Calculated properties

clean copper (111) surface, reaction Hf(NEtMe)4 → Hf(NEtMe)3* + NEtMe* (Hf(NEtMe)4 = tetrakis(ethylmethylamido)hafnium) at a full inhibitor layer of acetylacetone (enol) (bound by Hacac → C5H7O2* + ½ H2; 2.7 per nm²), less one molecule per cell,, surface cell area 1.48 nm² by rev-vdW-DF2//r2SCAN+rVV10 (remark: not checked against measurements; the inhibitors move aside, over an unknown barrier) -> reaction energy from the separated reactants to the adsorbed products 0.68 eV
Rh in Fm-3m, B migration by the interstitial mechanism, path: the lowest for long-range travel by r2SCAN -> migration energy 2.16 eV
(2×1)-reconstructed Si(100) surface with each dimer atom capped by one Cl, surface Cl atom (bonded to Hf of the adsorbate; 3.2 Å above the adsorbate-free surface's top heavy atom) beside reacted HfI4 (split into ClHfI3 (with Cl from the slab, with no bond to the surface) and I (on Si)), adsorption density 0.85 nm⁻² by HSE06 ΔSCF on r2SCAN+rVV10 geometries (remark: its lab check passed, but had no case like this; other products may be lower) -> Cl 2p3/2 XPS peak position on a binding-energy scale zeroed at the adsorbate-free surface's vacuum level and calibrated with one measured line 204.81 eV
the reaction Al(C2H5)2(acac)* → Al(C2H5)(acac)* + C2H5* on Al/Ir-terminated IrAl(110), acac: acetylacetonate by optB88-vdW//rev-vdW-DF2 (remark: the same calculation in rev-vdW-DF2 missed its lab check; a bond is so stretched that an adsorbate may be little more than its pieces) -> forward activation barrier from the adsorbed reactant 0.39 eV
the aqueous cleavage of the Ge-Si bond of Ge(GeH3)(SiH3)(OH)-SiH3 (a cluster model of SiGe) by F⁻, 3 further explicit waters, etchant at 1 mol/L, direct path with no adduct by r2SCAN-D4/SMD//B3LYP-D4 (remark: this method missed its lab check; the change with temperature is unreliable; rough, as its top isn't a saddle; ωB97M-V's barriers for Ge and SiGe are far above those from measured etch rates) -> log10 of the pseudo-first-order Eyring rate constant per bond in s⁻¹ at 80 °C and 1 mol/L etchant -9.6
bare Mo(110), reaction SiMe3(OMe) → SiMe3* + OMe* (SiMe3(OMe) = methoxytrimethylsilane), 1.12 nm² cell, gas at 10 Pa by transition-state theory on optB88-vdW//r2SCAN+rVV10 (remark: r2SCAN+rVV10 missed its lab check on sticking probabilities; the product can fall back, so it assumes a further step that takes 1 s) -> log10 of the net rate per site in s⁻¹ at 150 °C, ignoring competing reactions 1.4, log10 of the net rate per site in s⁻¹ at 250 °C, ignoring competing reactions 0.5, log10 of the net rate per site in s⁻¹ at 350 °C, ignoring competing reactions -0.3, log10 of the net rate per site in s⁻¹ at 450 °C, ignoring competing reactions -2.0
tetragonal (P42/nmc) ZrO2, clamped to the polar phase's (101) plane at -3% biaxial strain, in its own lowest orientation by r2SCAN (remark: the same calculation in r2SCAN+rVV10 missed its lab check) -> mean static relative permittivity at constant strain 36.6, static κ normal to the film at fixed strain, fourfold axis about 45° off the film normal 39.4, minimum principal value of the static relative permittivity tensor at fixed strain 17.2, intermediate principal clamped static permittivity ε^S 38.4, largest principal low-frequency dielectric constant, clamped (fixed strain) 54.1
oxygen-vacancy–chlorine complex near the interface of an amorphous SiO2 film on amorphous InGaZnO4, d_int = 1.2 Å (in a-InGaZnO4, from interface #2) by HSE06 (remark: one site in one model) -> M_tot (spin) for charge state 0 1 Bohr magnetons, shortest bond length of the Cl atom, to In, charge state 0 2.598 Å, IAO atomic charge of Cl for the defect in charge state 0 -0.26 e, largest atomic Hirshfeld spin population, on In, charge state 0 0.40 Bohr magnetons
reaction [PdCl(H2O)3]⁺ + Cl⁻ ⇌ [PdCl2(H2O)2] + H2O in aqueous solution by ωB97M-V/C-PCM//B3LYP-D4 with no outer waters (remark: the same calculation in ωB97M-V/SMD missed its lab check) -> log10 of the stability constant at 25 °C 12.9
gas-phase reaction Rh(acac)(cod) → Rh(acac) + cod, acac: acetylacetonate, cod: 1,5-cyclooctadiene by optB88-vdW//PBE0-D3(BJ) (remark: not checked against measurements; a ground state's spin is unsure) -> ΔrH(298 K) 368.9 kJ/mol
single gas-phase pair of neutral Co and Hg atoms, pair energy minus the sum of the isolated-atom energies, lowest state found by scalar-relativistic ωB97M-V (remark: not checked against measurements) -> E_int at R = 0.8 Å 454.4 eV, E_int at R = 0.9 Å 277.4 eV, E_int at R = 1 Å 175.7 eV, E_int at R = 1.1 Å 113.9 eV, E_int at R = 1.2 Å 74.87 eV, E_int at R = 1.3 Å 49.66 eV
monoclinic β polymorph of Ga2O3 (C2/m) with Ga-site Ti doping (site fraction 4.17%, dopant density 1.6×10²¹/cm³), ordered array of neutral impurities, 6 nearest-neighbor O, pure host's r2SCAN lattice, local symmetry Cs, spin-orbit coupling neglected by r2SCAN (remark: the same calculation in HSE06 missed its lab check; dopant states pin the Fermi level, so the carrier count is an estimate) -> optical mass for E ∥ a in the rigid-band model of the undoped crystal at matched electron density 0.302 m_0, b-axis optical mass m*_opt (undoped host, rigid bands, same electron concentration) 0.302 m_0, rigid-band electron optical mass normal to the (001) plane of the dopant-free host at the same carrier concentration 0.291 m_0
Al-terminated Cmmm Al2Ti(010) with a flat, clean surface, cut with its top layer 1.89 Å above the next (Ti) layer, primitive surface cell, with the a axis shorter than b by LAK + Boltzmann transport (remark: the same calculation in r2SCAN missed its lab check on pure metals) -> diffusivity of surface scattering, 1 - p (0 if perfectly specular) 0.064, current-direction-averaged slope of film resistivity versus inverse thickness per surface, thick-film limit 2.48 μΩ cm nm, dρ/d(1/t) per surface in the thick-film limit, J ∥ [100] 2.61 μΩ cm nm, dρ/d(1/t) per surface in the thick-film limit, J ∥ [001] 2.32 μΩ cm nm, 1 - p, unrelaxed (0 for a specular surface) 0.072, surface-scattering contribution to the resistivity–thickness product per surface, thick-film limit, for fully diffuse scattering (p = 0) 38.81 μΩ cm nm
h-BN-like bulk Al0.67Sc0.33N (layers kept flat) with 8.33% cation-site Ca and 8.33% anion-site O substitution, cell and ions relaxed to zero stress, single Al28Sc16Ca4N44O4 SQS cell by PBEsol (remark: not checked against measurements) -> a-axis length 3.477 Å, cell length c 4.354 Å
amorphous Si3N4 with 4.3 NH2 and 4.3 NH per nm², reaction NH2* + imidazole → N2C3H3* + NH3, 1.16 nm² cell, gas at 10 Pa by transition-state theory on HSE06-D3(BJ)//r2SCAN+rVV10 (remark: r2SCAN+rVV10 missed its lab check on sticking probabilities; its edge-sharing tetrahedra may be unusually reactive; one patch of a glass that a learned potential made; other bonds change too; the slab has a lower form; with estimated vibrations) -> log10 of the net rate per site in s⁻¹ at 150 °C, ignoring competing reactions -10.0, log10 of the net rate per site in s⁻¹ at 250 °C, ignoring competing reactions -8.2, log10 of the net rate per site in s⁻¹ at 350 °C, ignoring competing reactions -7.0, log10 of the net rate per site in s⁻¹ at 450 °C, ignoring competing reactions -6.1
the gas-phase dissociative ionization e⁻ + AuMe → Au⁺ + CH3 + 2 e⁻ by CCSD(T)//ωB97X-D3(BJ) (remark: not checked against measurements) -> 0 K thermochemical threshold energy 11.83 eV
gaseous AlH(AsH3), name: (arsine)hydridoaluminium by PBE0-D3(BJ)//ωB97X-D3(BJ) (remark: not checked against measurements) -> vertical detachment energy of the isomerized anion 1.50 eV
initially adsorbate-free monoclinic HfO2(001) (restructured, HCl uptake of 5.7 molecules nm⁻²), removal of one surface atom as H2O(g), 1.05 nm² supercell by HSE06//r2SCAN+rVV10 (remark: not checked against measurements; a rebuilt layer, which a real surface needn't reach; an upper bound) -> E_removal (easiest site found, any ligands from the surface) 1.31 eV
lithium-intercalated graphite (LiC6), r2SCAN lattice parameters and atomic positions by PBEsol + Boltzmann transport with a constant relaxation time (remark: the same calculation in r2SCAN missed its lab check on Hall coefficients for a constant mean free path; so anisotropic that a polycrystal's value can lie far from the mean) -> ordinary RH at 295 K (H ∥ a, low-field limit, negative if electron-like) -2.71 ×10⁻¹⁰ m³/C, low-field ordinary RH (295 K, H ∥ c) 0.562 ×10⁻¹⁰ m³/C, orientationally averaged weak-field ordinary Hall coefficient at 295 K -1.62 ×10⁻¹⁰ m³/C
reaction Al(CH3)2(Cp)* → Al(CH3)(Cp)* + CH3* on Al-terminated Al3Ti(110) by harmonic transition-state theory on r2SCAN+rVV10//rev-vdW-DF2 (remark: the same calculation in rev-vdW-DF2 missed its lab check on barriers; no saddle was found on the path; a reactant or product has no intact minimum) -> lg(k_rev/s⁻¹) at 300 °C, site-normalised, unit coverages 11.9
aqueous cleavage of the Si-O bond of Si(CH=CH2)(OH)2-OSiH3 (a cluster model of a low-k film or a silane's monolayer) by water (helped by H3PO4), explicit solvation by 3 further H2O, 1 mol dm⁻³ etchant, by an associative mechanism by LC-ωPBE-D3(BJ)/SMD//B3LYP-D4 (remark: this method missed its lab check) -> Gibbs free energy of the reactant complex relative to the separated reactants at 25 °C 11.1 kJ/mol, ΔG of TS1 for Si-O bond formation at 25 °C with respect to the separate reactants 71.8 kJ/mol, free energy of intermediate 1 (adduct) at 25 °C with respect to the separated reactants 63.4 kJ/mol, ΔG of the second intermediate vs. separated reactants (adduct, 25 °C) 82.1 kJ/mol, Gibbs energy ΔG at 25 °C of transition state 3 (silicon–oxygen bond cleavage accompanied by hydrogen transfer) referenced to infinitely separated reactants 84.6 kJ/mol, G_rel of the product complex (25 °C, reference: infinitely separated reactants) 42.6 kJ/mol
gaseous LuF, name: lutetium monofluoride by ωB97M-V//ωB97X-D3(BJ) -> lowest-energy spin multiplicity 1
CoF3(OH)(H2O)2⁻ (aq), singlet with an octahedral ligand arrangement by ωB97M-V/SMD//B3LYP-D4 with 12 explicit outer waters (remark: a species may have a lower form; a structure keeps a stray imaginary mode) -> intrinsic atomic orbital charge summed over the explicit outer waters -0.22 e
amorphous InGaZnO_x (In/Ga/Zn molar ratio 1/4/1), Zn atom (neighbours O at 2.00, 2.01, 2.05, 2.07 and 2.30 Å; H at 1.75 Å; nearest metal Ga at 2.99 Å; 1.75 Å from the defect) at interstitial H (charge 0; as H on metal; nearest metals Zn at 1.7 Å, Ga at 2.1 Å, Ga at 2.6 Å, Ga at 2.7 Å and Ga at 3.1 Å) by r2SCAN (remark: a learned potential made the glass; the isotropic part lacks core polarization; this form is never the stable one in HSE06) -> A_iso(⁶⁷Zn) -7.2 MHz, smallest-magnitude principal component of the zinc-67 hyperfine interaction 14.7 MHz, principal ⁶⁷Zn HFCC (middle in magnitude) -15.6 MHz, ⁶⁷Zn HFC tensor principal value of greatest magnitude -20.6 MHz